DFT results

amorphous SiO2 surface bearing 4.1 OH groups per nm², tricarbonyl(1,3-cyclohexadiene)ruthenium adsorbed on a full inhibitor layer of (dimethylamino)trimethylsilane (bound by SiMe3(NMe2) + H* → SiC3H9* + C2H7N; 2.8 per nm²), less one molecule per cell,, at a gas pressure of 10 Pa, in a 1.45 nm² simulation cell; transition-state theory on HSE06-D3(BJ)//r2SCAN+rVV10 (remark: not checked against measurements; one patch of a glass that a learned potential made; the slab has a lower form; with estimated vibrations); log10 of the equilibrium fractional coverage by the intact molecule, ignoring reactions (250 °C) -7.9